First-principles data

α-Al2O3 (R-3c), Cl on O's site next to Y on Al's site, charge +2, spin 1/2, about C1 symmetry, nucleus: O with 4 Al at 1.87 to 2.01 Å, 2.47 Å from the atom with the most spin / PBEsol on HSE06 geometries (remark: the sign means little, as η is near 1) / ¹⁷O quadrupolar coupling constant C_Q -0.83 MHz